| crystal | space group | case | functional | result |
|---|---|---|---|---|
| zinc-blende SiGe | F-43m | +3.6% uniaxial strain along [001] | r2SCAN meta-GGA | strain energy per atom 10.61 meV per atom; uniaxial stress (tension positive) 4.517 GPa |
| HfPt₃S₈ (hafnium platinum sulfide) | P3̄m1 | -1.5% biaxial strain in the (0001) plane | optB88-vdW | strain energy per atom 5.617 meV per atom; average in-plane stress (σxx + σyy)/2 (tensile > 0) -3.027 GPa |
| Si₃Ge₇ | R3m | +2% biaxial strain in the (0001) plane, other dimensions held | r2SCAN+SOC | strain energy per atom 10.76 meV per atom; average in-plane stress (σxx + σyy)/2 (tensile > 0) 3.747 GPa |
| InAl₂PAs₂ | I4̄m2 | -3% uniaxial strain along [110], other dimensions held | DFT-LDA | strain energy per atom 7.545 meV per atom; uniaxial stress (tension positive) -3.409 GPa |